First-principles data

At the rev-vdW-DF2//r2SCAN+rVV10 level, the reaction H* → H(g) (desorption of a radical) at a surface Si atom on H-covered 3C-SiC(001)-2×1 (1.52 nm² cell) (remark: not checked against measurements) shows a desorption energy of 3.80 eV.